Computed values

[r2SCAN] BiSbTe3, sheet: lattice constant a = 4.345 Å, lattice constant b = 7.545 Å, mean distance to the nearest neighbour = 3.018 Å, height between the outermost atoms = 7.480 Å